Simulation summary

* Y$_{5}$Sc$_{3}$As$_{4}$P$_{4}$ in No. 12: LDA (remark: doubtful: it includes the strain energy of another functional's geometry) energy of formation -1.60 eV/atom
* KNa2YI6 in R3: PBEsol calculated widest gap near the Fermi level 3.380 eV, calculated gap between filled and empty levels 3.380 eV
* Bi$_{2}$Sb$_{2}$S$_{3}$Te$_{3}$ in No. 10: PET-MAD-S 1.6+D3(BJ) (machine-learned potential) energy of formation -0.30 eV/atom
* Li$_{2}$TaNbO$_{6}$ in No. 25: HSE12s calculated widest gap near the Fermi level 3.764 eV, calculated gap between filled and empty levels 3.764 eV
* HfTi$_{2}$TaN$_{4}$ in No. 156, Zr incorporated on the Ta sublattice (Zr$_{\mathrm{Ta}}$) (site 1 of 2), dopant: Zr, 16.7%: PBEsol density of states within about 0.4 eV of the Fermi level 0.359 states/eV per atom
* Ga$_{4}$AlP$_{4}$As in No. 119: r2SCAN hole mass (harmonic mean over directions) 0.256 m_e
* GeO$_{2}$, (001) slab, thickness ≈ 10 Å, Se substituted for the outermost O: HISS (remark: doubtful: this k-mesh is coarse for a metal) work function 5.07 eV
* thortveitite-type Y$_{2}$Si$_{2}$O$_{7}$, Li incorporated on the Si sublattice (Li$_{\mathrm{Si}}$), site fraction 1/6: r2SCAN0 calculated widest gap near the Fermi level 3.102 eV, calculated gap between filled and empty levels 2.558 eV, net spin moment of the cell 3 μB, largest spin moment on one atom 0.796 μB
* In5P4Sb in Cm: HSE06 energy of formation -0.29 eV/atom
* stannite Ag$_{2}$CdGeSe$_{4}$, (100) face, t$_{film}$ = 11.7 Å: HSE06 calculated smallest direct gap 1.634 eV
* Ta$_{7}$Ir in No. 200, neutral Ir-on-Ta antisite (Ir$_{\mathrm{Ta}}$) (12-fold site), Ir-rich limit, 32-atom supercell: SevenNet-l3i5 (machine-learned potential) defect formation energy -1.67 eV
* IrSn$_{4}$ in No. 125: PET-OMAD-S (machine-learned potential) lowest optical phonon at the zone centre (negative if imaginary) 36.55 cm⁻¹
* TaNb2Si6 in C222, (001) surface, 19.7 Å film: WC (remark: doubtful: it includes the strain energy of another functional's geometry) surface energy 2.52 J/m2
* Sc2InN3 in P2/m, Ge substituting for In, 1 in 4: HSE06 calculated widest gap near the Fermi level 1.218 eV, calculated gap between filled and empty levels 0.000 eV
* Ba4SbTe2Cl in I4/mmm, (100) surface, 10.3 Å film: r2SCAN+D3(BJ)-ATM electron affinity 2.28 eV
* Cu$_{4}$Ge$_{2}$SeS$_{5}$ in No. 1: TM (remark: doubtful: the gap is so narrow that the bands may be inverted) mean electron mass 0.08 m_e
* AlIn$_{4}$As$_{2}$Sb$_{3}$ in No. 8: CAM-B3LYP (remark: doubtful: it includes the strain energy of another functional's geometry) energy of mixing from In5As2Sb3 and Al5As2Sb3 in the Cm structure 10.88 meV/atom
* Ti3Ru3Ni2Al2 in Amm2, (010) surface, 6.2 Å film: HSEsol calculated band gap 0.00 eV
* NaPt$_{3}$O$_{4}$ in No. 223, Mn incorporated on the Pt sublattice (Mn$_{\mathrm{Pt}}$), site fraction 1/12: PBEsol substitution energy -2.31 eV
* WMoS4 in Pc: HSEsol (remark: doubtful) mean electron mass 0.60 m_e
* Mg$_{5}$Ni in No. 123, (101) face, t$_{film}$ = 9.0 Å: r2SCAN mean distance to the nearest neighbour 2.738 Å, distance between the film's outermost nuclei 9.079 Å, shortest distance between two atoms 2.456 Å
* tetragonal zircon BiVO$_{4}$ in No. 141, Sc incorporated on the Bi sublattice (Sc$_{\mathrm{Bi}}$), site fraction 1/6: HSE06 calculated widest gap near the Fermi level 3.622 eV, calculated gap between filled and empty levels 3.622 eV
* LaPtAlSi$_{2}$ in No. 107, (100) face, t$_{film}$ = 6.5 Å: HSE06 calculated band gap 0.00 eV
* Nb$_{13}$Rh$_{3}$ in No. 38, Ag incorporated on the Rh sublattice (Ag$_{\mathrm{Rh}}$) (next to 12 Nb and 2 Rh), site fraction 1/6: r2SCAN+SOC density of states within about 0.4 eV of the Fermi level 0.817 states/eV per atom
* Zr4Zn3Al in P4/mmm: PBEsol energy of formation -0.33 eV/atom
* W$_{2}$Pt$_{2}$AgAu in No. 74: PET-MAD-S 1.6 (machine-learned potential) energy of formation -0.07 eV/atom
* Nb5WSn2 in P-4m2: PBEsol density of states within about 0.4 eV of the Fermi level 0.969 states/eV per atom
* MgPb$_{2}$SnSe$_{4}$ in No. 12, (010) face, t$_{film}$ = 6.3 Å: WC work function 4.26 eV
* Ca$_{5}$Ir$_{3}$O$_{12}$ in No. 189, Cd incorporated on the Ca sublattice (Cd$_{\mathrm{Ca}}$) (6-fold site), site fraction 1/10: PET-OMAD-S (machine-learned potential) substitution energy 4.44 eV
* Bi$_{3}$InSb$_{2}$Te$_{9}$ in No. 8, nanosheet, 2L: r2SCAN+D3(BJ) (remark: doubtful) ionization energy 5.27 eV
* L12 Pd$_{3}$Sn, Pb incorporated on the Sn sublattice (Pb$_{\mathrm{Sn}}$), site fraction 1/8: r2SCAN substitution energy 0.74 eV
* Mg3Cd4S4Se3 in P1, P substituting for S (next to 1 Cd and 3 Mg), 1 in 8: r2SCAN substitution energy 3.22 eV